r2SCAN with independent particles and r2SCAN's gap, where absorption reaches 1 per μm run on chalcopyrite-type silver iron sulfide, gap: own, wavelength: 589, thickness: 500 (remark: by direct transitions alone, 0.36 eV above the indirect gap) finished: photon energy at which absorption reaches 1 per μm = 1.13 eV
r2SCAN with independent particles and HSE06's gap, where absorption reaches 1 per μm run on Gd11Al20SbO48 (F222), gap: HSE06, wavelength: 589, thickness: 500 (remark: by direct transitions alone, 0.24 eV above the indirect gap) finished: photon energy at which absorption reaches 1 per μm = 4.69 eV